Simulation summary

orthorhombic ScAuO3 (#65), neutral gold self-interstitial (Au_{i}), 30-atom cell, from the pure elements / DFT-r2SCAN / formation enthalpy 3.73 eV
Zr2TiGeO8 (Cmm2), neutral Ge-on-Zr antisite (site 1 of 2), 24-atom cell, from the pure elements / LAK (remark: doubtful: it includes the strain energy of another functional's geometry) / formation enthalpy 5.89 eV
VRh3 (Pm-3m) / DFT-HSE06 / density of states within about 0.4 eV of the Fermi energy 0.397 states/eV per atom
monoclinic PbCd3S4 (#8) / PET-MAD-S 1.6 (machine-learned potential) / E_form -0.73 eV per atom
cubic Ba2WInO6 (#225), neutral tungsten self-interstitial (W_{i}), 30-atom cell / DFT-HSE06 / density of states within about 0.4 eV of the Fermi energy 0.194 states/eV per atom
triclinic SrYO (#2) / DFT-PBEsol / density of states within about 0.4 eV of the Fermi energy 0.776 states/eV per atom
tetragonal ordered CdS0.5Te0.5 (#122), neutral tellurium on the sulfur site (Te_{S}), 40-atom cell, from the pure elements / r2SCAN+D3(BJ)+SOC (remark: doubtful: it includes the strain energy of another functional's geometry) / formation enthalpy 0.62 eV
BaSr3Pd (Pm-3m) / DFT-r2SCAN / density of states within about 0.4 eV of the Fermi energy 0.832 states/eV per atom